| formula | symmetry | method | result |
|---|---|---|---|
| ScHf2Zr | Imm2 | r²SCAN | abs(C_Q) for Hf 1403 MHz; highest Hf NQR frequency 301 MHz; electric field gradient V_zz at Zr -3.98 ×10²¹ V/m²; electric field gradient asymmetry η at the zirconium nucleus 0.64; abs(C_Q) for Zr 16.9 MHz; highest Zr NQR frequency 4.76 MHz |
| Bi(BF4)3 | P63/m | r²SCAN | abs(C_Q) for B 1.13 MHz; highest B NQR frequency 0.566 MHz |
| HfTiN2 | P63/mmc | r²SCAN | abs(C_Q) for Ti 3.43 MHz; highest Ti NQR frequency 0.735 MHz; electric field gradient V_zz at N -0.49 ×10²¹ V/m²; electric field gradient asymmetry η at the nitrogen nucleus 0.00; abs(C_Q) for N 0.241 MHz; highest N NQR frequency 0.181 MHz |
| BiNiTaO6 | P42nm | r2SCAN+U | abs(C_Q) for Ni 6.21 MHz; highest Ni NQR frequency 3.23 MHz; electric field gradient V_zz at Ta -11.7 ×10²¹ V/m²; electric field gradient asymmetry η at the tantalum nucleus 0.63; abs(C_Q) for Ta 895 MHz; highest Ta NQR frequency 184 MHz |
| MgMnV2O6 | C2/c | r2SCAN+U | abs(C_Q) for Mn 16.0 MHz; highest Mn NQR frequency 4.43 MHz; electric field gradient V_zz at V -3.47 ×10²¹ V/m²; electric field gradient asymmetry η at the vanadium nucleus 0.95; abs(C_Q) for V 4.37 MHz; highest V NQR frequency 0.846 MHz |
| ScMgHf2 | P4mm | r²SCAN | abs(C_Q) for Mg 2.94 MHz; highest Mg NQR frequency 0.882 MHz |
| In4Bi | Cmce | r2SCAN+rVV10 | abs(C_Q) for Bi 293 MHz; highest Bi NQR frequency 48.5 MHz |
| LaGd2Mg3CdIn2 | Amm2 | r²SCAN | abs(C_Q) for Gd 334 MHz; highest Gd NQR frequency 181 MHz; electric field gradient V_zz at Cd -3.16 ×10²¹ V/m²; electric field gradient asymmetry η at the cadmium nucleus 0.15; electric field gradient V_zz at In -8.49 ×10²¹ V/m²; electric field gradient asymmetry η at the indium nucleus 0.36 |
| KNaFeSi4O10 | P-1 | r2SCAN+U | abs(C_Q) for Na 3.89 MHz; highest Na NQR frequency 2.20 MHz; electric field gradient V_zz at Fe 13.2 ×10²¹ V/m²; electric field gradient asymmetry η at the iron nucleus 0.72 |
| Ca2Pt7GaAs3 | I-4m2 | r²SCAN | abs(C_Q) for Ga 2.75 MHz; highest Ga NQR frequency 1.38 MHz |
| BaYPd2Ga2 | P-3m1 | r²SCAN | abs(C_Q) for Pd 146 MHz; highest Pd NQR frequency 43.9 MHz; electric field gradient V_zz at Ga 12.3 ×10²¹ V/m²; electric field gradient asymmetry η at the gallium nucleus 0.00; abs(C_Q) for Ga 50.9 MHz; highest Ga NQR frequency 25.5 MHz |
| Ba2TaWO6 | Fm-3m | r2SCAN+U | abs(C_Q) for Ta 15.6 MHz; highest Ta NQR frequency 3.34 MHz; electric field gradient V_zz at W -0.43 ×10²¹ V/m²; electric field gradient asymmetry η at the tungsten nucleus 0.00; electric field gradient V_zz at O 3.53 ×10²¹ V/m²; electric field gradient asymmetry η at the oxygen nucleus 0.09 |
| BaZnOS | Cmcm | r²SCAN | abs(C_Q) for Zn 1.94 MHz; highest Zn NQR frequency 0.573 MHz; electric field gradient V_zz at O 7.17 ×10²¹ V/m²; electric field gradient asymmetry η at the oxygen nucleus 0.02; abs(C_Q) for O 4.44 MHz; highest O NQR frequency 1.33 MHz |
| BaMgPt | Pnma | r²SCAN | abs(C_Q) for Mg 4.39 MHz; highest Mg NQR frequency 1.31 MHz |
| TbAl2Ge2 | P-3m1 | r²SCAN | abs(C_Q) for Ge 8.74 MHz; highest Ge NQR frequency 1.46 MHz |
| InAlSb2 | R3m | r2SCAN+rVV10 | abs(C_Q) for Al 0.742 MHz; highest Al NQR frequency 0.223 MHz |